## Ruddlesden-Popper ZrBa$_{2}$O$_{4}$ (space group I4/mmm, #139), zirconium-site zinc (ZnZr), 1 in 5
DFT (PBEsol) results
substitution energy E$_{sub}$: 9.5 eV

## tetragonal MnInCu2Se4 (space group I-42m), Ga incorporated on the In sublattice, 1 out of 4
DFT (r2SCAN) results
substitution energy E$_{sub}$: 0.0 eV

## scandium zirconium sulfide ScZrS (space group P4/nmm, #129), scandium-site molybdenum (MoSc), 1 in 8
hybrid DFT (HSE06) results
substitution energy E$_{sub}$: 3.0 eV

## Al$_{2}$In$_{3}$AsSb$_{4}$ (space group C2, #5), antimony-site bismuth (BiSb) (site 3 of 4), 1 in 12
PET-MAD-S 1.6 (machine-learned potential) results
substitution energy E$_{sub}$: 0.5 eV

## intermetallic Nb$_{3}$Zn (space group Pm$\bar{3}$n, #223), zinc-site gallium (GaZn), 1 in 8
DFT (r2SCAN) results
substitution energy E$_{sub}$: -0.9 eV

## KHO (space group P2$_{1}$/c, #14), potassium-site cesium (CsK), 1 in 24
SCAN+rVV10 results
remark: doubtful: it includes the strain energy of another functional's geometry
substitution energy E$_{sub}$: 0.3 eV

## CrAg3Se4 (space group P-43m), Zn substituting for Ag, 1 in 12
DFT (r2SCAN) results
substitution energy E$_{sub}$: -1.6 eV

## barium cobalt nitride BaCo$_{2}$N$_{2}$ (space group I4/mcm, #140), nitrogen-site carbon (CN), 1 in 12
WC results
remark: doubtful: it includes the strain energy of another functional's geometry
substitution energy E$_{sub}$: 1.7 eV

## Nb6WZn (space group I4/mmm), Cu substituting for Zn, 1 in 4
hybrid DFT (HSE06) results
remark: doubtful: it includes the strain energy of another functional's geometry
substitution energy E$_{sub}$: 0.4 eV

## intermetallic Ti$_{3}$Sn (space group Pm$\bar{3}$m, #221), titanium-site silicon (SiTi), 1 in 24
hybrid DFT (HSE06) results
substitution energy E$_{sub}$: -0.4 eV

## Cs$_{2}$GeSe$_{4}$ (space group C2/m, #12), cesium-site rubidium (RbCs) (site 2 of 2), 1 in 12
optB88-vdW results
remark: doubtful: it includes the strain energy of another functional's geometry
substitution energy E$_{sub}$: 0.2 eV

## orthorhombic AlGdO$_{3}$, aluminum-site tin (SnAl), 1 in 8
DFT (PBEsol) results
substitution energy E$_{sub}$: 6.3 eV

## Al$_{3}$B$_{3}$P$_{4}$As$_{2}$ (space group Cm, #8), aluminum-site nickel (NiAl) (site 1 of 3), 1 in 6
r²SCAN+rVV10 results
substitution energy E$_{sub}$: 0.7 eV

## niobium selenide Nb$_{3}$Se$_{4}$ (space group P6$_{3}$/m, #176), niobium-site rhodium (RhNb), 1 in 12
r²SCAN+SOC results
remark: doubtful: it includes the strain energy of another functional's geometry
substitution energy E$_{sub}$: 1.8 eV

## intermetallic LaCo$_{3}$Ga$_{2}$ (space group P6/mmm, #191), gallium-site zinc (ZnGa), 1 in 12
r²SCAN+rVV10 results
remark: doubtful: it includes the strain energy of another functional's geometry
substitution energy E$_{sub}$: 0.4 eV

## AgInTe2 (space group I-42d), Sb substituting for Ag, 1 in 8
DFT (PBEsol) results
substitution energy E$_{sub}$: 2.3 eV

## Ca3SiO (space group Imma), Bi substituting for Si, 1 in 8
PET-OMAD-S+D3(BJ) (machine-learned potential) results
substitution energy E$_{sub}$: -1.0 eV

## beta-TiAl$_{2}$O$_{5}$, titanium-site zirconium (ZrTi), 1 in 6
DFT (r2SCAN) results
substitution energy E$_{sub}$: -0.4 eV

## YB6 (space group Pm-3m), Ru substituting for Y, 1 in 8
TM results
remark: doubtful: it includes the strain energy of another functional's geometry
substitution energy E$_{sub}$: 5.2 eV

## AsS$_{2}$ (space group P2$_{1}$, #4), sulfur-site germanium (GeS) (site 1 of 8), 1 in 16
rVV10 results
substitution energy E$_{sub}$: 1.7 eV

## chromium silicide Cr$_{3}$Si (space group Pm$\bar{3}$n, #223), chromium-site indium (InCr), 1 in 24
rev-vdW-DF2 results
remark: doubtful: it includes the strain energy of another functional's geometry
substitution energy E$_{sub}$: 4.0 eV

## AlIn$_{6}$As$_{4}$Sb$_{3}$ (space group Cm, #8), indium-site magnesium (MgIn) (site 3 of 6), 1 in 18
r²SCAN+rVV10 results
substitution energy E$_{sub}$: -0.1 eV

## ordered Cs$_{0.6}$Li$_{0.4}$Br (space group Cm, #8), bromine-site iodine (IBr) (3-fold site), 1 in 15
BEEF-vdW results
remark: doubtful: it includes the strain energy of another functional's geometry
substitution energy E$_{sub}$: 0.7 eV

## intermetallic Hf$_{2}$Pd$_{3}$In (space group P$\bar{3}$m1, #164), indium-site cadmium (CdIn), 1 in 6
rev-vdW-DF2 results
remark: doubtful: it includes the strain energy of another functional's geometry
substitution energy E$_{sub}$: 0.3 eV

## Ga$_{3}$In$_{4}$As$_{3}$Sb$_{4}$ (space group P1, #1), arsenic-site selenium (SeAs) (next to 4 In), 1 in 6
hybrid DFT (HSE06) results
remark: doubtful: it includes the strain energy of another functional's geometry
substitution energy E$_{sub}$: 0.2 eV

## hafnium silicide Hf$_{5}$Si$_{3}$ (space group P6$_{3}$/mcm, #193), hafnium-site antimony (SbHf) (15-fold site), 1 in 20
OFR2 results
remark: doubtful: it includes the strain energy of another functional's geometry
substitution energy E$_{sub}$: 3.0 eV

## Sc2CoAl4Ge2 (space group I4/mmm), Si substituting for Ge, 1 in 8
DFT (LDA) results
remark: doubtful: it includes the strain energy of another functional's geometry
substitution energy E$_{sub}$: 0.1 eV

## intermetallic MgYbGa$_{4}$ (space group P$\bar{6}$m2, #187), ytterbium-site strontium (SrYb), 1 in 6
PET-OMat-S (machine-learned potential) results
substitution energy E$_{sub}$: 0.3 eV

## Cs2Li3Br5 (space group C2/m), Te substituting for Br (4-fold site), 1 in 15
r²SCAN+D3(BJ) results
remark: doubtful: it includes the strain energy of another functional's geometry
substitution energy E$_{sub}$: 3.2 eV

## Hf2Ru6C (space group Fm-3m), N substituting for C, 1 in 4
DFT (PBEsol) results
substitution energy E$_{sub}$: -0.3 eV

## intermetallic Mg$_{6}$InSn (space group P4/mmm, #123), indium-site thallium (TlIn), 1 in 8
DFT (LDA) results
remark: doubtful: it includes the strain energy of another functional's geometry
substitution energy E$_{sub}$: 0.1 eV

## BaTeSe$_{2}$ (space group P4mm, #99), barium-site rubidium (RbBa), 1 in 8
DFT (PBEsol) results
substitution energy E$_{sub}$: 2.1 eV